DFT results

Within PBEsol, ordered Cs0.75Na0.25Au [Pm-3m] is found to have an effective mass of electrons of 0.29 m₀.
1T-ZrSe2 [P-3m1] was studied in RPA@r2SCAN, where its E_form equals -1.50 eV/atom.
Within r2SCAN, Cd2Zn3S2Te3 [Cm] is found to have an orientationally averaged effective hole mass (harmonic average) of 0.398 m₀, a maximum phonon frequency at Γ (simulation cell) of 295.9 1/cm and an enthalpy of mixing ΔH_mix from the Imm2 end members Cd5S2Te3 and Zn5S2Te3 of 4.377 meV per atom.
marcasite-type RuSb2 was studied in HSE06 (remark: without LO-TO splitting), where its maximum zone-center phonon frequency (no LO-TO splitting) equals 259 1/cm.
Within PBEsol, ZnNa2O2 [R-3m] (remark: doubtful: two programs disagree under PBEsol) is found to have a mean atomic volume of 15.0 Å³ per atom.
Within PBEsol, KLaSe2 [R-3m] (on the lattice of KSmSe2) (remark: without LO-TO splitting) is found to have a maximum zone-center phonon frequency (no LO-TO splitting) of 180 1/cm.
ZnCaGe [P4/nmm] was studied in SCAN+rVV10, where its mean atomic volume equals 20.5 Å³ per atom.
RuZrSi2 [R-3m] was studied in PBEsol, where its E_form equals -0.76 eV/atom.
Within r2SCAN, Al2Ru [Fddd] (-3% biaxial strain in the (001) plane) is found to have a mean atomic volume of 13.1 Å³ per atom.
BaFrF3 [Pm-3m] was studied in r2SCAN, where its mean atomic volume equals 26.1 Å³ per atom.
Al2B3N5 [Imm2] (+1% biaxial strain in the (001) plane) was studied in TM, where its mean atomic volume equals 7.6 Å³ per atom.
Within r2SCAN, SrSbO3 [R-3] is found to have an effective mass of electrons of 0.39 m₀.